[r2SCAN on HSE06 geometries] 4H-SiC, pair made of interstitial F and a Si vacancy defect, 4H polytype, charge 0, spin 3/2, on the hexagonal site of Si, about Cs symmetry, nucleus: C with 4 Si at 1.87 to 1.89 Å, 2.86 Å from the atom with the most spin, mean of 2 alike (remark: a state with opposed spins is lower; not HSE06's ground state; in a test radical the isotropic part was over 25% off the all-electron value): ¹³C isotropic hyperfine parameter a_iso = 8.66 MHz, b(¹³C) (where A∥ = a + 2b) = 1.59 MHz